Hf4C3N (01-18) (R-3m, no. 166) / r2SCAN meta-GGA / r²SCAN adsorption energy E_ads of molecularly adsorbed H2 -0.16 eV
Ruddlesden–Popper Sr4V3O10 (001) / r2SCAN meta-GGA / r²SCAN adsorption energy E_ads of molecularly adsorbed H2 -0.10 eV
BaMg2Bi2 (10-11) (P-3m1, no. 164) / r2SCAN meta-GGA / r²SCAN adsorption energy E_ads of molecularly adsorbed H2 -0.06 eV
ScInS3 (110) (I4_1/amd, no. 141) / r2SCAN meta-GGA / r²SCAN adsorption energy E_ads of molecularly adsorbed H2 -0.19 eV